Simulation summary

crystal & space group & case & theory & remark & result \\
\hline
Ca3Mg2Al & P2/m & neutral Mg-on-Al antisite, 48-atom cell & r2SCAN+D3(BJ)-ATM & - & N(E) within ~0.4 eV of E_F 0.656 states/eV per atom \\
ScPd5Si & No. 123 & Ni_Si, on 1 of 4 sublattice sites & r2SCAN+rVV10 & - & N(E) within ~0.4 eV of E_F 0.448 states/eV per atom; degree of spin polarisation around E_F -19.08 %; M_tot per cell 1.301 μ_B; maximum atom-resolved spin moment 0.997 μ_B \\
BaLaAlS4 & P21/m & Gd substituting for La, 1 in 4 & hybrid DFT (HSE06) & - & theoretical widest band gap in the vicinity of the Fermi level 2.674 eV; theoretical energy separation between the highest filled and lowest empty states 2.674 eV; M_tot per cell 7 μ_B; maximum atom-resolved spin moment 7.026 μ_B \\
NaLaTi2O6 & No. 146 & neutral Vac_Ti (site 2 of 2), cell size N_atoms = 40 & hybrid DFT (HSE06) & - & theoretical widest band gap in the vicinity of the Fermi level 1.770 eV; theoretical energy separation between the highest filled and lowest empty states 0.000 eV; M_tot per cell 4 μ_B; maximum atom-resolved spin moment 0.762 μ_B \\
InGa4NAs4 & No. 160 & (11-20) slab, t_film = 5.9 Å & DFT (r2SCAN) & - & E_vac − E_CBM 4.45 eV \\
CaSnN2 & No. 166 & neutral Ca_Sn, 28-atom supercell, elemental reference states & DFT (PBEsol) & doubtful & defect formation enthalpy ΔH_f 1.07 eV \\
NbWV2S8 & No. 25 & neutral Va_S (next to 2 Nb and 1 V), 24-atom supercell, elemental reference states & rVV10 & - & defect formation enthalpy ΔH_f 2.32 eV \\
Ba8IrO2 & P-1 & neutral C interstitial, 33-atom cell & hybrid DFT (HSE06) & - & N(E) within ~0.4 eV of E_F 0.715 states/eV per atom \\
TaNb14Mo & No. 123 & neutral Vac_Nb (site 5 of 5), cell size N_atoms = 32 & DFT (PBEsol) & - & N(E) within ~0.4 eV of E_F 1.213 states/eV per atom \\
Zr3CoBi & No. 11 & (100) slab, t_film = 13.5 Å & hybrid DFT (HSE06) & - & work function 3.70 eV \\
Hf3Se & No. 82 & - & DFT (PBEsol) & - & average volume per atom 19.4 A^3/atom \\
IrCo & No. 141 & (001) slab, t_film = 3.7 Å & DFT (PBEsol) & doubtful & net spin moment 0.72 μ_B/atom \\